DFT results

We ran DD-PBE0 on HSE06 geometries on Fe on Ga's site next to Ge on Ga's site in beta-Ga2O3 [C2/m] (charge +1, spin 5/2, on the Ga site with 4 O at a mean 1.84 Å and the Ga site with 6 O at a mean 2.00 Å, about C1 symmetry) and found that its total iron spin population is 4.32 electrons, its total gallium spin population is 0.03 electrons, its total germanium spin population is 0.00 electrons and its total oxygen spin population is 0.65 electrons.
We ran HSE06 on a Ga vacancy near the interface of Al2SiO5 on GaN(0001) (6.1 Å into the GaN from interface 1, the Ga face, (0001), of GaN against Al2SiO5, at a site bonded to 4 N) (remark: one site in one model; the defect moves or rebonds away from this site; not converged with the cell's size; this method missed its lab check) and found that its (+4/+3) charge transition level above the VBM of GaN is 0.09 eV, its distance below the GaN CBM of the Fermi level at which charge states +4 and +3 have equal formation energy is 3.12 eV, its +4/+3 trap level above the valence band edge of amorphous Al2SiO5 is 0.88 eV, its thermodynamic transition level (+4/+3), energy below the conduction band minimum of amorphous Al2SiO5 is 4.84 eV, its (+3/0) charge transition level above the VBM of GaN is 0.90 eV and its distance below the GaN CBM of the Fermi level at which charge states +3 and 0 have equal formation energy is 2.31 eV.